gas-phase electron-impact dissociative ionization e + CoI(CO)2 → Co(CO)2⁺ + I + 2e / ωB97M-V//ωB97X-D3(BJ) (remark: not checked against measurements) / reaction threshold energy from thermochemistry at 0 K: 9.40 eV